Calculated properties

We ran r²SCAN on CuAuAl (space group C2/m) and found that its reflectivity (450 nm) is 54 %, its reflectivity (550 nm) is 67 %, its reflectivity (633 nm) is 75 % and its reflectivity (650 nm) is 76 %. When AgAu4Zn8 (space group Pmm2) is calculated with r²SCAN, the reflectivity (450 nm) is 67 %, the reflectivity (550 nm) is 71 %, the reflectivity (633 nm) is 72 % and the reflectivity (650 nm) is 72 %. We ran r²SCAN on ZrAu5 (space group P-62m) and found that its reflectivity (450 nm) is 43 %, its reflectivity (550 nm) is 46 %, its reflectivity (633 nm) is 47 % and its reflectivity (650 nm) is 46 %. We ran r²SCAN on Sc$_{4}$PbC$_{2}$S (space group P$\bar{6}$m2) and found that its reflectivity (450 nm) is 40 %, its reflectivity (550 nm) is 45 %, its reflectivity (633 nm) is 47 % and its reflectivity (650 nm) is 47 %. We ran r²SCAN on Ba$_{2}$PdPt$_{3}$Al$_{4}$ (space group P$\bar{4}$m2) and found that its reflectivity (450 nm) is 55 %, its reflectivity (550 nm) is 61 %, its reflectivity (633 nm) is 66 % and its reflectivity (650 nm) is 67 %. When orthorhombic HoPd2Ge (space group Pnma, orthorhombic) is calculated with r²SCAN, the reflectivity (450 nm) is 47 %, the reflectivity (550 nm) is 53 %, the reflectivity (633 nm) is 54 % and the reflectivity (650 nm) is 53 %. When La$_{6}$Os$_{2}$PtBr$_{3}$ (space group C2/m) is calculated with r²SCAN+rVV10, the reflectivity (450 nm) is 37 %, the reflectivity (550 nm) is 32 %, the reflectivity (633 nm) is 35 % and the reflectivity (650 nm) is 35 %. We ran r²SCAN on Bi$_{5}$Sb$_{2}$O$_{12}$ (space group C2/m) and found that its reflectivity (450 nm) is 17 %, its reflectivity (550 nm) is 14 %, its reflectivity (633 nm) is 15 % and its reflectivity (650 nm) is 15 %. When antiperovskite La$_{3}$AlN is calculated with r²SCAN+rVV10, the reflectivity (450 nm) is 54 %, the reflectivity (550 nm) is 52 %, the reflectivity (633 nm) is 63 % and the reflectivity (650 nm) is 63 %. We ran r²SCAN on FeIr$_{8}$ (space group I4/mmm) and found that its reflectivity (450 nm) is 74 %, its reflectivity (550 nm) is 74 %, its reflectivity (633 nm) is 74 % and its reflectivity (650 nm) is 75 %. We ran r²SCAN on Sr2MgIr3Ga4 (space group P-4m2) and found that its reflectivity (450 nm) is 57 %, its reflectivity (550 nm) is 57 %, its reflectivity (633 nm) is 59 % and its reflectivity (650 nm) is 59 %. We ran r²SCAN on La$_{3}$Ni$_{4}$Sb$_{4}$ (space group Immm) and found that its reflectivity (450 nm) is 40 %, its reflectivity (550 nm) is 41 %, its reflectivity (633 nm) is 44 % and its reflectivity (650 nm) is 45 %.